TiSi2(010) [Cmcm]/ZnO(10-10) junction by r²SCAN+rVV10 => shortest film–substrate distance 1.92 Å, interface dipole -0.268 eV
Al(100)/CdSnP2(110) junction by r²SCAN+rVV10 => shortest film–substrate distance 2.35 Å, interface dipole -0.246 eV
CuAl2(110)/In4Se3(010) junction by r²SCAN+rVV10 => shortest film–substrate distance 2.45 Å, interface dipole -0.123 eV
Zr(10-11)/RbTbS2(10-14) junction by r²SCAN+rVV10 => shortest film–substrate distance 2.59 Å, interface dipole 1.61 eV
SrRuO3(010)/SiS2(010) junction by r²SCAN+rVV10 => shortest film–substrate distance 2.36 Å, interface dipole 1.29 eV
TiN(100)/Na3AgO2(110) junction by r²SCAN+rVV10 => shortest film–substrate distance 1.85 Å, interface dipole 1.75 eV
VNi3(112)/Y2GeO5(20-1) junction by r²SCAN+rVV10 => shortest film–substrate distance 1.75 Å, interface dipole 1.32 eV
P63/mmc Mg(10-10) on I4/mmm Ba4As2O(001) by r²SCAN+rVV10 => shortest film–substrate distance 2.72 Å, interface dipole 1.55 eV